Simulation summary

Task: estimate the r2SCAN meta-GGA result for an O atom (neighbours Ga at 1.84 Å (which has 4 O), Ga at 1.93 Å (4 O), Zn at 2.11 Å (5 O), In at 2.39 Å (4 O); 2.43 Å from the defect) at an O vacancy holding one H (charge +1; as H on metal; the missing O was bonded to 3 In and 1 Ga; nearest metals In at 1.9 Å, In at 2.1 Å, Ga at 2.4 Å, In at 2.4 Å and Ga at 3.3 Å) in InGaZnO4 with an amorphous structure (remark: such values missed their lab check; a learned potential made the glass; includes a lasting rearrangement of the glass).
Answer: quadrupole coupling C_Q of ¹⁷O -3.32 MHz and field-gradient asymmetry η 0.39